Calculated properties

According to rev-vdW-DF2, the band of the O-H stretch of hydrogen-bonded OH bonded to two Hf (one mode per cell) at the reacting site before the step OH* + CF3COOH → O2CCF3* + H2O on hydroxylated m-HfO2(-111) (2.3 terminal OH and 2.3 μ-OH per nm²) (lateral cell size 1.3 nm²) (remark: such values missed their lab check in r2SCAN+rVV10) has an ω_harm of 2949 cm⁻¹.
According to DFT-PBEsol, ZrO2 with the monoclinic P21/c structure, Ba acceptors on 3.12% of the cation sublattice, O-site vacancies (1.56%) providing charge compensation (in-plane cell vectors of the polar phase's (111) plane scaled by +1% biaxial strain, own orientation of lowest energy, one special quasi-random Zr31BaO63 cell) (remark: not checked against measurements) has a film energy relative to the polar orthorhombic phase (Pca2_1) film of 17.5 meV per formula unit.
According to DFT (r2SCAN), an O atom (bonded to 2 In and 1 Ga; 3.21 Å from the defect) at an O vacancy (charge 0; the missing O was bonded to 1 In, 1 Ga and 1 Zn; nearest metals Zn at 1.7 Å, Ga at 1.7 Å, In at 2.5 Å, Ga at 2.6 Å and In at 2.9 Å) in amorphous InGaZnO4 (remark: such values missed their lab check; a learned potential made the glass; includes a lasting rearrangement of the glass) has a ¹⁷O quadrupole coupling C_Q (eQV_zz/h) of 5.58 MHz and an asymmetry parameter η of the electric field gradient tensor of 0.38.
At the DFT-PBEsol level, GaN (wurtzite), Ca content 8.33% and Sn content 8.33% of cation sites (fully relaxed, single Ga40Ca4Sn4N48 SQS, single domain) (remark: the same calculation in r2SCAN+rVV10 missed its lab check) shows a piezoelectric charge constant d33 of 4.7 pm/V, a piezoelectric charge constant d31 of -2.3 pm/V, a piezoelectric charge constant d15 of -4.5 pm/V and an effective piezoelectric coefficient d33,f of a clamped film along c of 3.29 pm/V.
According to DFT-PBEsol, B_N in 2H-AlN (+4 charge state, B relaxes to an interstitial-like position next to the vacated site) has a d(B–N) for the 2 closest N neighboring B or its starting site of 1.49 Å, a k_stretch(B–N) for the 2 nearest N neighbouring B or its starting site of 16.2 eV/Å², a d(B–Al) for the 2 closest Al neighboring B or its starting site of 2.17 Å, a k_stretch(B–Al) for the 2 nearest Al neighbouring B or its starting site of 6.9 eV/Å², an interatomic distance from B to its 3rd nearest Al among the neighbours of B and of its original site of 2.17 Å and a B–Al stretching force constant for the 3rd nearest Al among the neighbors of B and of its initial site of 8.2 eV/Å².
At the r²SCAN+rVV10 level, a single Rh adatom on Ru_1ML/Rh(111) (pseudomorphic) (remark: not checked against measurements; the program warned about an electronic state; the slab's magnetism may be an artefact; the added element's arrangement is assumed) shows an activation energy for adatom hopping along the easiest direction of 0.377 eV.
At the LAK + Boltzmann transport with a constant mean free path level, Ta5Sb4 (I4/m) (r2SCAN structure) (remark: the same calculation in r2SCAN missed its lab check; a component's sign depends on the scattering that is assumed) shows an ordinary Hall coefficient for B ∥ a and ω_cτ ≪ 1 at 295 K (R_H < 0 for electrons) of 1.51 ×10⁻¹⁰ m³/C, a weak-field ordinary Hall constant at 295 K for a c-axis field (positive if hole-like) of -15.8 ×10⁻¹⁰ m³/C and a low-field ordinary Hall constant at 295 K, averaged over field directions (positive if hole-like) of -4.25 ×10⁻¹⁰ m³/C.
According to hybrid DFT (HSE06), V_O–2F complex near the interface of a-Al2O3 on a-InGaZn4O7 (distance from interface 1 into the amorphous Al2O3: 0.7 Å) (remark: one site in one model; shallow levels aren't counted) has a stable charge state across the a-InGaZn4O7 band gap of 0.00 e.